At the optB88-vdW level, orthorhombic Pb2ZrSnO6 in #25 ((001) plane strained biaxially by +1%) shows a CBM effective mass of 0.45 m₀.
According to GGA-PBE, cubic Sn4Se3S in #221 ((111) plane strained biaxially by +2.4%) (remark: doubtful) has an energy relative to the unstrained structure of 7.270 meV per atom.